Calculated properties

Crystal & Case & Functional & Remark & Result \\
\hline
interstitial O in non-crystalline In-Ga oxide of metal ratio In:Ga = 2:1 & at a site where it rests at charge 0 as a peroxide ion, with O bonded to Ga at 2.07 Å, In at 2.31 Å, In at 2.55 Å, and O bonded to In at 2.14 Å, In at 2.19 Å & HSE06 (relaxed in HSE06) & a learned potential made the glass; not checked against measurements, and a related check on crystals missed; the RPA puts such levels lower in energy; one site in one model & charge-state transition level (-2/0) under the CBM 0.69 eV \\
self-trapped holes (a peroxide at charge +2) in amorphous In-Ga oxide (In:Ga = 1:2) & on atoms within a few Å of an O site at the top of the valence band, originally bonded to Ga at 1.81 Å, Ga at 1.86 Å & HISS & a learned potential made the glass; not checked against measurements, and a related check on crystals missed; one site in one model & charge-state transition level (0/+2) under the CBM 2.28 eV; charge-state transition level (0/+2) referenced to the VBM 1.51 eV \\